Calculated properties

Task: estimate the r2SCAN + SOC result for YCoSi$_2$ [Cmcm, no. 63] (remark: not checked against measurements).
Answer: λ$_{ep}$ 0.474, transport electron-phonon coupling constant λ$_{tr}$ along a 0.482, transport electron-phonon coupling constant λ$_{tr}$ along b 0.525, λ$_{tr}$,c 0.480 and ω$_{log}$ 19.2 meV